Pt₂Li₂H₅ [Imma] by DFT-r2SCAN => magnetization M 0.00 μB/atom
Sr2AsI [R-3m] by r2SCAN+rVV10 => modulus of rigidity 20 GPa, Young's modulus 49 GPa